DFT results

Calculations on OsBi2 (space group Pnnm, No. 58) with HSE06 yield a calculated minimum vertical gap between the valence and conduction bands of 1.09 eV and a crystallographic density D_x of 14.22 g/cm³.